With r2SCAN+SOC, we obtain for the (001) face of tetragonal InTa$_{4}$ [I4/m] (6.9 Å film) an electron work function of 3.7 eV. With r2SCAN, we obtain for the (100) face of orthorhombic Ga$_{5}$Co$_{2}$Sr [Immm] (7.9 Å film) an electron work function of 4.2 eV. With r2SCAN+D3(BJ), we obtain for the (110) surface of CaAlSi [I41md] (13.4 Å film) an electron work function of 3.7 eV. With r2SCAN, we obtain for the (001) face of cubic Cu$_{2}$Ti$_{3}$O [P4$_{1}$32] (10.0 Å film) an electron work function of 3.8 eV. Calculations on the (101) face of tetragonal Ni$_{2}$PdPtFe$_{2}$ [P4/mmm] (10.2 Å film) with LDA yield an electron work function of 4.7 eV. Calculations on the (010) face of monoclinic WRb$_{2}$F$_{4}$Cl$_{2}$ [C2/m] (12.3 Å film) with MS-PBEl yield an electron work function of 2.5 eV. Calculations on a sheet of TaMoS2Se2 [P2/m] (1 layer) with r2SCAN+D3(BJ) (remark: doubtful) yield an electron work function of 6.0 eV. With HSEsol, we obtain for the (100) surface of Fe2PdNi [I4/mmm] (9.0 Å film) (remark: doubtful: the cells may be in different spin or electronic states, so their differences needn't come from the stated change) an electron work function of 4.5 eV. With HSE06, we obtain for the (100) surface of BaGa [I4/mmm] (7.3 Å film) an electron work function of 2.8 eV. With PBEsol, we obtain for the (10-10) surface of Zr2MoB6 [P6/mmm] (4.6 Å film) an electron work function of 4.2 eV. Calculations on the (110) surface of MgNi2Al [Fm-3m] (10.3 Å film) with HISS yield an electron work function of 4.3 eV. Calculations on a (10$\bar{1}$1)-oriented slab of In$_{4}$PdPt$_{2}$ (about 7 Å thick (on the ordered crystal's own axes), with Ga for the outermost In) with WC yield an electron work function of 4.6 eV. With SOGGA, we obtain for the (001) face of tetragonal Ni$_{4}$YAs$_{2}$ [P4$_{2}$/mnm] (7.5 Å film) an electron work function of 4.3 eV. Calculations on a (100) film of TaGeSb (about 7 Å thick (on the ordered crystal's own axes), with Zr for the outermost Ta) with r2SCAN yield an electron work function of 3.9 eV. Calculations on the (110) face of tetragonal Zn$_{4}$Pd$_{5}$Sc [P4/mmm] (9.0 Å film) with AM05 yield an electron work function of 4.0 eV. Calculations on the (100) face of tetragonal CuNiCo$_{2}$ [I$\bar{4}$m2] (5.3 Å film) with HSE06 (remark: doubtful: the run may have ended in a false, metastable or unconverged electronic or spin state) yield an electron work function of 4.4 eV. With vdW-DF2, we obtain for a 2D sheet of monoclinic VHfS$_{2}$Se$_{2}$ [Pm] (2 layers) (remark: doubtful) an electron work function of 6.0 eV. Calculations on the (001) face of orthorhombic Sc$_{5}$PS$_{4}$ [Immm] (9.1 Å film) with r2SCAN yield an electron work function of 2.9 eV. As measured, NbB (Cmcm) has a work function of 3.61 eV (298 K). With HSE06, we obtain for the (100) face of CrB-type NbB (6.6 Å film) an electron work function of 4.0 eV. With PBEsol, we obtain for the (001) face of monoclinic InPdBa [C2/m] (11.4 Å film) an electron work function of 2.3 eV. Calculations on the (100) face of tetragonal Pb$_{2}$Pd [I4/mcm] (10.3 Å film) with r2SCAN yield an electron work function of 4.0 eV. Calculations on the (101) face of tetragonal Sn$_{2}$AlTi$_{5}$ [I4/mcm] (11.5 Å film) with LDA yield an electron work function of 4.0 eV. Calculations on the (110) surface of Pd3Te [I-4] (14.4 Å film) with r2SCAN yield an electron work function of 4.6 eV. With LDA, we obtain for the (100) surface of Zr4CoNi [I422] (12.7 Å film) an electron work function of 3.2 eV. With HSE12+SOC, we obtain for a (110)-oriented slab of GaAuZr (about 13 Å thick, with In for the outermost Ga) (remark: doubtful: this k-mesh is coarse for a metal) an electron work function of 4.1 eV. With r2SCAN, we obtain for the (100) surface of BaCa2Au2 [I4/mmm] (9.6 Å film) an electron work function of 2.7 eV. Calculations on the (010) face of monoclinic Ta$_{3}$Zr$_{2}$Ge$_{4}$ [P2$_{1}$/c] (10.4 Å film) with r2SCAN+SOC yield an electron work function of 3.6 eV. Calculations on the (100) face of D022 Ni$_{3}$Mo [I4/mmm] (7.1 Å film) with HISS yield an electron work function of 4.8 eV. Measurements on Pt (Fm-3m) find a work function of 5.4 eV (approximate). With PBEsol, we obtain for the (0001) face of hexagonal Pt [P6$_{3}$/mmc] (11.5 Å film) an electron work function of 5.9 eV. With r2SCAN, we obtain for the (100) surface of Ca3Ag2 [P4/mbm] (8.0 Å film) an electron work function of 2.9 eV. Calculations on a (100)-oriented slab of InPd$_{2}$Ti$_{2}$ (about 11 Å thick (on the ordered crystal's own axes), with Pt for the outermost Pd) with PBEsol (remark: doubtful: the cells may be in different spin or electronic states, so their differences needn't come from the stated change) yield an electron work function of 4.1 eV. Calculations on the (100) face of tetragonal B$_{3}$N$_{2}$As [I$\bar{4}$m2] (4.2 Å film) with LAK yield an electron work function of 4.7 eV.